Calculated properties

LDA predicts that AgKCl$_3$ in C2/c (remark: doubtful: it includes the strain energy of another functional's geometry) has a relative energy vs. the R$\bar{3}$c polymorph of 53.12 meV atom⁻¹.

LAK gives cubic NiLaO$_3$ (remark: doubtful: it includes the strain energy of another functional's geometry) a relative energy vs. the R$\bar{3}$c polymorph of 19.59 meV atom⁻¹.

MACE-MPA-0 (machine-learned potential) gives rubidium lead trichloride (RbPbCl$_3$) in I4/mcm a relative energy vs. the R$\bar{3}$c polymorph of 4.53 meV atom⁻¹.

LAK predicts that nitrogen (N) in P4$_2$/mnm (remark: doubtful: it includes the strain energy of another functional's geometry) has a relative energy vs. the R$\bar{3}$c polymorph of -0.85 meV atom⁻¹.

GAM predicts that CO2 in P42/mnm (started as P42/mnm) (remark: doubtful: it includes the strain energy of another functional's geometry) has a relative energy vs. the R$\bar{3}$c polymorph of -2.25 meV atom⁻¹.

LDA predicts that carbon diselenide (CSe$_2$) in Pa$\bar{3}$ (remark: doubtful: it includes the strain energy of another functional's geometry) has a relative energy vs. the R$\bar{3}$c polymorph of 682.3 meV atom⁻¹.

MACE-MPA-0 (machine-learned potential) predicts that yttrium orthoferrite (YFeO$_3$) in P4mm (remark: not the ground state) has a relative energy vs. the R$\bar{3}$c polymorph of 127.8 meV atom⁻¹.

PET-MAD-S 1.6 (machine-learned potential) gives Ag$_2$F$_3$ in R$\bar{3}$c (starting from the R$\bar{3}$ structure) a relative energy vs. the R$\bar{3}$c polymorph of 0.00 meV atom⁻¹.

rSCAN predicts that cementite-type nickel carbide (remark: doubtful: it includes the strain energy of another functional's geometry) has a relative energy vs. the R$\bar{3}$c polymorph of 27.14 meV atom⁻¹.